Simulation summary

## ilmenite-type SnCaO3, gallium incorporated on the tin sublattice, doped with 25% gallium
DFT-PBEsol results
net spin moment of the cell: 1 μB
largest spin moment on one atom: 0.158 μB